Formula, Symmetry, Case, Theory, Remark, Result
bare Cu(111), -, "surface Cu atom (bonded to 9 Cu, and to Br of the adsorbate; 0.1 Å above the adsorbate-free surface's top heavy atom; one of 6 alike) beside reacted GaBr3 (split into BrGa (on Cu) and 2 × Br (on Cu)), coverage 1.14 per nm²", r2SCAN+rVV10, other products may be lower, shortest Cu–Cu bond length 2.48 angstrom; maximum bond distance r_max(Cu–Cu) 2.59 angstrom; Cu(surface)-Br(adsorbate) bond distance 2.50 angstrom
amorphous CaMgSi2O6 network, -, "reaction Ca-O + H2 → Ca-H + H-O of one molecule with one Ca-O bond, at one 2.36 Å bond picked as typical, with the attacked Ca bonded to 6 O, and the leaving O to 1 Si, 1 Mg and 1 Ca at angles of 104° and 129° to the bond, in the product", r2SCAN+rVV10, a learned potential made the glass; other bonds change too; the attacked bond doesn't fully break, q_Bader(attacked Ca) 1.61 e; leaving O Bader charge -1.53 e; partial charge (Bader) on the attacking H of the molecule -0.74 e; net Bader charge on the transferring H 0.67 e
gaseous Ni(thd)2(C7H18N2) (C7H18N2 has SMILES CN(C)CCCN(C)C), -, "from the crystal, s.g. P21/c, 4 f.u./primitive cell, disorder removed (ordered model)", rev-vdW-DF2, -, μ 2.68 D; average nickel–oxygen bond length 2.008 angstrom; average nickel–nitrogen bond length 2.226 angstrom
rutile O2Ti, "P4_2/mnm, No. 136", "cobalt at the titanium position (CoTi), charge +1, spin 1, about C1 symmetry, nucleus: O with 3 Ti at 1.93 to 1.99 Å, 2.83 Å from the atom with the most spin, mean of 2 alike", HSE06, this charge is never the stable one, principal component of A(¹⁷O) with the smallest absolute value -0.13 MHz; ¹⁷O A-tensor eigenvalue of intermediate magnitude -0.20 MHz; largest-magnitude principal value of the ¹⁷O hyperfine tensor -4.46 MHz; core contribution to the ¹⁷O Fermi contact term 1.08 MHz
bare monoclinic-phase ZrO2 (-111) substrate, -, "S atom (bonded to 6 F) of intact adsorbed SF6, coverage 0.75 × 10¹⁴ cm⁻²", HSE06 ΔSCF on r2SCAN+rVV10 geometries, "its lab check passed, but had no case like this; less sure, as electrons probably drifted into a level that the hole pulls down; functionals disagree widely", "EB(S 2p3/2) (adsorbate-free surface E_vac = 0, calibrated to one experimental line) 179.38 eV"
amorphous ZnSnO3, -, "reaction Sn-O + H2O → Sn-OH + H-O of one molecule with one Sn-O bond, at one 2.15 Å bond picked for a low transition state, with the attacked Sn bonded to 6 O, and the leaving O to 2 Sn and 1 Zn at angles of 102° and 103° to the bond, in the product", r2SCAN+rVV10, a learned potential made the glass; other bonds change too; the attacked bond doesn't fully break, q_Bader(attacked Sn) 2.53 e; leaving O Bader charge -1.31 e; q_Bader(O of the molecule) -1.29 e; net Bader charge on the transferring H 0.65 e
single Ir adatom on the Ag(100) surface, -, -, RPBE, the same calculation in r2SCAN+rVV10 missed its lab check on barriers; functionals disagree on its spin, "adatom migration barrier for hopping in the most favourable direction 1.107 eV; adatom–surface atom exchange barrier, Eex 0.292 eV"
magnesium at the Σ7 (0001) twist grain boundary in hexagonal close-packed ruthenium, -, 1.33 nm² per solute atom, r2SCAN, only its sign was checked against measurements, "change in ideal work of separation per segregant atom, Rice-Wang thermodynamic model, segregant at its most favourable site on either fracture surface (negative if embrittling) -1.04 eV; segregation-induced change in ideal work of fracture per unit area, solute at its most stable site on either fracture surface -0.13 J/m^2"
SiH3N(CH3)2 adsorbed on Ni-terminated δ-Ni2Si(100) (axes b < a < c) precovered with 5.7 Cl per nm², -, 1.05 nm² cell, rev-vdW-DF2, "this method missed its lab check on clean surfaces; the layer rearranges into a higher form than its reference, and a lower one may exist; it may split as it lands; an adsorbed state may be short-lived", adsorption energy difference from the bare surface (positive if weaker) 0.54 eV
a-In-Zn-O (cation ratio In:Zn = 2:1), -, "O atom (bonded to 2 In and 2 Zn; 2.47 Å from the defect) at interstitial H (charge -1; as H on metal; nearest metals In at 1.8 Å, Zn at 2.2 Å, Zn at 2.5 Å, In at 2.7 Å and In at 3.0 Å)", r2SCAN, such values missed their lab check; a learned potential made the glass; usually not the lowest form at this charge; includes a lasting rearrangement of the glass, ¹⁷O quadrupolar coupling constant C_Q -1.88 MHz; η (EFG) 0.64
SiHSiH/Ir(100), -, -, RPBE//rev-vdW-DF2, "the same calculation in rev-vdW-DF2 missed its lab check; some starts fell apart, so it may be short-lived", reaction energy of formation from gaseous SiH4 and gaseous H2 -2.74 eV
the reaction Rh(CH2CHCH2)3* → Rh(CH2CHCH2)2(CH2CHCH)* + H* on Rh(211) precovered with 7.9 NH per nm², -, 1.78 nm² cell, rev-vdW-DF2, "the layer rearranges into a higher form than its reference, and a lower one may exist; the barrier may be too low, as DFT didn't follow the whole path", stretched C-H bond length in the TS geometry (bond breaking) 1.56 angstrom; modulus of the imaginary harmonic frequency of the transition structure on a rigid slab 728 cm^-1; net adsorbate charge at the transition state from Bader analysis -0.50 e; ΔZPE‡ (forward) -0.21 eV
"Si-N bond breaking by H2O (aqueous, Si3N4 cluster model SiF3-NHSiH3)", -, "no extra explicit waters, [etchant] = 1 mol/L, by an associative mechanism", B3LYP-D4/C-PCM, this method missed its lab check; ωB97M-V's Si-N barriers are far below those from measured etch rates, increase in Gibbs energy at 25 °C across the pair of points setting the barrier in ωB97M-V 110.0 kJ mol⁻¹
bare Au(111), -, "ordered monolayer of the alcohol C10H5F17O (R-OH → RO* + ½ H2, R = 1H,1H,2H,2H-perfluorodecyl), 2.29 molecules per nm², 1 per cell", r2SCAN+rVV10 on rev-vdW-DF2 geometries, this kind of calculation missed its lab check; such changes were mostly too negative; without the herringbone reconstruction, work function change upon coating 0.46 eV
W on the Si site at the (103)[010] symmetric tilt grain boundary in C11b WSi2, -, interface area per antisite atom A = 1.00 nm², PBEsol, not checked against measurements, "minimum segregation energy over all sites, relative to a substitutional site in bulk WSi2 (negative if bound) -1.77 eV"
a-Ga-Zn-O (cation ratio Ga:Zn = 1:5), -, "Zn atom (bonded to 4 O at 1.92 to 2.02 Å) (the lower in coupling of 2 such), non-defective cell, melt-quench realization 5", r2SCAN with semicore states, such values missed their lab check; a learned potential made the glass, C_Q (e²qQ/h) of ⁶⁷Zn -21.1 MHz
WCl5F + HF → WCl4F2 + HCl (gas-phase protonolysis), -, -, transition-state theory with Eckart tunneling on PBE0-D3(BJ)//ωB97X-D3(BJ), the same calculation in ωB97M-V missed its lab check on rates, log10 of the high-pressure-limit rate constant (cm³ molecule⁻¹ s⁻¹) at 100 °C -24.5; log10 of the high-pressure-limit rate constant (cm³ molecule⁻¹ s⁻¹) at 200 °C -22.1; log10 of the high-pressure-limit rate constant (cm³ molecule⁻¹ s⁻¹) at 300 °C -20.5; log10 of the high-pressure-limit rate constant (cm³ molecule⁻¹ s⁻¹) at 400 °C -19.4
α-quartz SiO2, P3221, "C on O's site next to interstitial K, charge +1, spin 1, about C1 symmetry, nucleus: Si with 4 O at 1.61 to 1.62 Å, 4.32 Å from the atom with the most spin", r2SCAN on HSE06 geometries, -, spin-up minus spin-down electron count in the atom's Voronoi cell 0.003 electrons
4H-SiC, P63mc, "Pd on Si's site, 4H polytype, charge +1, spin 1/2, on the hexagonal site of Si, about C3v symmetry, nucleus: Si with 4 C at 1.87 to 1.88 Å, 5.01 Å from the atom with the most spin, mean of 3 alike", PBEsol on HSE06 geometries, the isotropic part lacks core polarization, ²⁹Si isotropic hyperfine coupling constant -14.0 MHz; ²⁹Si anisotropic hyperfine parameter b (with A∥ = a + 2b) -1.35 MHz
monoclinic HfO2, -, "magnesium–tantalum complex (MgHf–TaHf), charge 0, spin 1/2, about C1 symmetry, nucleus: Hf with 7 O at 2.04 to 2.23 Å, 2.23 Å from the atom with the most spin", r2SCAN on HSE06 geometries, this charge is never the stable one; the isotropic part lacks core polarization, Hf-177 isotropic HFCC -15.5 MHz; axial part (A∥ − A_iso)/2 of the ¹⁷⁷Hf hyperfine tensor -0.68 MHz
BiSbTe3, "P2/m, No. 10", "tin at the bismuth position (SnBi), ordered compound, μi set to the pure elements", rev-vdW-DF2 with HSE06 band edges, an unsure finite-size correction; not checked against measurements, formation energy with the Fermi level at midgap -0.11 eV; equilibrium charge state for a mid-gap Fermi level -1 e
gas-phase protolytic ligand exchange between Al(CH3)2Cl and (CH3)3CNH2 forming Al((CH3)3CNH)(CH3)2 and HCl, -, -, collision-limit rate theory on ωB97M-V//ωB97X-D3(BJ), "this method missed its lab check on rates; no saddle was found, and the real rate may be far lower", log10 of an upper limit on the rate constant (cm³ molecule⁻¹ s⁻¹) at 100 °C in the high-pressure limit -21.9; log10 of an upper limit on the rate constant (cm³ molecule⁻¹ s⁻¹) at 200 °C in the high-pressure limit -19.6; log10 of an upper limit on the rate constant (cm³ molecule⁻¹ s⁻¹) at 300 °C in the high-pressure limit -18.1; log10 of an upper limit on the rate constant (cm³ molecule⁻¹ s⁻¹) at 400 °C in the high-pressure limit -17.0
MoSi2, "I4/mmm, No. 139", "cadmium at the molybdenum position (CdMo), chemical-potential range limited by precipitation of the pure elements or by vacancies forming spontaneously, without other compounds as competing phases", PBEsol on r2SCAN geometries, not checked against measurements; may not be converged with the cell's size, heat of solution of bulk cadmium at the Mo-rich limit 4.82 eV; heat of solution of bulk cadmium at the Si-rich limit 3.02 eV
c-In2O3, -, "nitrogen–titanium complex (NO–TiIn), charge 0, C1 symmetry, local vibrational mode: the highest of 3, mainly a stretch of Ti-N", PBEsol at r2SCAN's lattice, "its lab check passed, but had no case like this; the structure may be metastable in r2SCAN", wave number within the harmonic approximation 741 cm^-1
a-In-Zn-O (cation ratio In:Zn = 1:3), -, "O atom (neighbours Zn at 1.85 Å (which has 3 O), Zn at 1.89 Å (4 O), Zn at 1.89 Å (4 O); 3.74 Å from the defect) at an O vacancy (charge 0; the missing O was bonded to 1 In and 3 Zn; nearest metals Zn at 1.8 Å, Zn at 1.9 Å, In at 2.2 Å, Zn at 2.8 Å and Zn at 3.4 Å)", r2SCAN, such values missed their lab check; a learned potential made the glass, ¹⁷O quadrupolar coupling constant C_Q 3.39 MHz; η (EFG) 0.71
a-In-Zn-O (cation ratio In:Zn = 5:1), -, "O atom (neighbours In at 2.14 Å (which has 6 O), In at 2.15 Å (7 O), In at 2.19 Å (6 O), In at 2.26 Å (5 O)), sample 6, generated by quenching, no defect introduced, smeared by 1 eV, energy axis anchored to the peak position measured for ZnO", LAK with a full core hole on r2SCAN geometries, such values missed their lab check; a learned potential made the glass, O K-edge onset energy (σ = 0.25 Mb) 531.80 eV; centroid energy of the O K-edge absorption spectrum between 528 and 548 eV 538.22 eV; O K-edge XAS peak position (1st of 2 peaks) 533.3 eV; O K-edge absorption peak energy (2nd of 2 peaks) 537.3 eV
cubic Y2O3, Ia-3, "Ge on Y's site next to Hf on Y's site, in its lowest form at each charge", r2SCAN, not checked against measurements, "algebraically smallest eigenvalue of Pij, the elastic dipole tensor, in the 0 charge state (positive if the crystal expands) -8.7 eV; second-largest principal component of the elastic dipole tensor for charge state 0 (positive if the defect expands the lattice) -2.4 eV; elastic dipole tensor, max. principal value (q = 0, > 0 for expansion) -0.9 eV"
"solution-phase (water) hydrolytic cleavage of Ge-H in cluster GeH(SiH3)2-H representing SiGe, under acid with H3O⁺", -, "3 additional explicit water molecules, 1 M etchant, direct pathway without adduct formation", ωB97M-V/SMD//B3LYP-D4, this method missed its lab check; ωB97M-V's barriers for Ge and SiGe are far above those from measured etch rates, "electronic part (gas phase) of the Gibbs activation barrier at 25 °C 65.2 kJ mol⁻¹; implicit solvation contribution to the free energy barrier at 25 °C 27.5 kJ mol⁻¹; ZPE correction to the activation free energy at 25 °C 2.5 kJ mol⁻¹; ΔH‡_thermal (25 °C, excl. ZPE) -0.9 kJ mol⁻¹; contribution of the entropy of activation to ΔG‡ at 25 °C (−TΔS‡) 53.9 kJ mol⁻¹"
HfO4Zr, "Pc, No. 7", "carbon–scandium complex (CO–ScHf), ordered alloy, ground-state structure in each charge state", DD-r2SCAN, the pair may not be bound; not checked against measurements, "algebraically smallest eigenvalue of Pij, the elastic dipole tensor, in the -3 charge state with EF at the valence-band edge (positive if the crystal expands) 6.6 eV; P2 (principal elastic dipole components ordered P1 ≤ P2 ≤ P3, positive = expansive), q = -3, EF = E_VBM 20.5 eV; highest elastic dipole principal value for the defect with charge -3, Fermi level at the top of the valence band (expansion positive) 21.4 eV"
Ge, -, "substitutional niobium dopant (NbGe), 1 × 10²⁰ cm⁻³ neutral defects, each with 1 unpaired electron and Nb off the site, effectively an interstitial with an adjacent vacancy", r2SCAN + T-matrix and Boltzmann transport, "this method missed its lab check; leaves out scattering by the defect's spin or reorientation; rough, as its electronic state depends on the k-points", lattice thermal conductivity κL at 300 K in the mass-only approximation for defect scattering 58.6 W/m-K; lattice thermal conductivity κL at 300 K including only the force-constant perturbation of the defect 27.3 W/m-K
amorphous indium gallium zinc oxide with an atomic ratio of In:Ga:Zn = 2:3:1, -, "O atom (bonded to 1 In and 2 Ga; 3.92 Å from the defect) (the higher in shift of 2 such) at interstitial H (charge -1; as a hydroxyl; nearest metals Zn at 2.3 Å, Ga at 2.5 Å, In at 2.7 Å, In at 3.0 Å and Ga at 3.1 Å)", r2SCAN, "not checked against measurements; a learned potential made the glass; it may ionize in a larger cell; metals trap two of the electrons, and in HSE06 such forms are almost never as stable as charge +1; includes a lasting rearrangement of the glass; without the cell's charged background, about 0.2 eV higher per unit of positive charge; with the core hole its sign may differ", "initial-state chemical shift of the O 1s binding energy from its mean in the defect-free film 0.20 eV; ΔEB(O 1s, initial state) with respect to the same site in the defect-free cell 0.13 eV"
β-Si3N4(0001) with 6.0 NH2/nm² and 6.0 NH/nm², -, "band of the N-H stretch of weakly hydrogen-bonded NH bonded to two Si (2 modes per cell) at the reacting site after the step N-H* + N-Hf(NH2)3* → (N)2Hf(NH2)2* + NH3 (earlier: HfCl4 binds at N-H and loses Cl as HCl, then NH3 replaces the grafted group's Cl with NH2, releasing HCl (three times)), 1.5 nm² surface cell", r2SCAN+rVV10, the product may have lower forms, mean bond length ⟨r⟩ of the stretching bonds 1.019 angstrom; longitudinal interatomic force constant (Cartesian IFC) of the bond 39.0 eV/Å²; H···N hydrogen-bond length 2.49 angstrom